Simulation summary

Formula  Symmetry  System  Functional  Remark  Result
monoclinic HfCu$_{2}$S$_{3}$  P2$_{1}$/m  -  r2SCAN+D3(BJ)  -  volume 18.5 A^3/atom
hexagonal NiPd$_{4}$Co$_{3}$  P$\bar{6}$m2  -  OFR2  -  density of states N(E) averaged over approximately E$_{F}$ ± 0.4 eV 1.116 states/eV per atom; spin polarization P close to the Fermi level -67.30 %; maximum spin magnetic moment on a single atom 2.049 μB
orthorhombic ZnNi$_{2}$SrF$_{8}$  Cmmm  (100) facet, slab thickness = 10.2 Å  WC  doubtful: it includes the strain energy of another functional's geometry  E$_{surf}$ 0.64 J/m2
trigonal Cu$_{4}$Ag$_{5}$  P$\bar{3}$m1  -  EAM (force field)  -  volume 14.9 A^3/atom
rhombohedral PbB$_{2}$ZrO$_{6}$  R$\bar{3}$  neutral B$_\text{i}$, 30-atom simulation cell  GGA-PBEsol  -  total spin magnetic moment of the cell 1 μB; maximum spin magnetic moment on a single atom 0.079 μB
monoclinic In$_{7}$As$_{2}$Sb$_{5}$  C2/m  neutral V$_\text{Sb}$ (site 2 of 3), 42-atom simulation cell  r2SCAN+rVV10  -  density of states N(E) averaged over approximately E$_{F}$ ± 0.4 eV 0.474 states/eV per atom
hexagonal CoFeSi  P$\bar{6}$2m  Rh$_\text{Co}$, 1 out of 9  r²SCAN  -  density of states N(E) averaged over approximately E$_{F}$ ± 0.4 eV 0.498 states/eV per atom; spin polarization P close to the Fermi level -58.39 %; total spin magnetic moment of the cell 27.82 μB; maximum spin magnetic moment on a single atom 2.688 μB
Y4Hf2As3P3  Cm  -  PET-OMat-S (machine-learned potential)  -  volume 21.8 A^3/atom
monoclinic ZnCu$_{2}$Sr$_{2}$  C2/m  -  GGA-PBEsol  -  volume 23.5 A^3/atom
orthorhombic In$_{3}$Sr$_{2}$  Fdd2  -  PET-OMAD-S (machine-learned potential)  without LO-TO splitting  highest Γ-point phonon frequency 149 1/cm
Sc8As3PSe4  R-3m  S substituting for Se (site 1 of 2), 1 in 8  DFT-LDA  -  density of states N(E) averaged over approximately E$_{F}$ ± 0.4 eV 0.421 states/eV per atom
Cu$_{5}$Mg  -  (110) surface slab, around 10 Å thick, {311} surface in the parent cubic setting, substitutional Au on the outermost Cu sites  HSE  -  WF 4.73 eV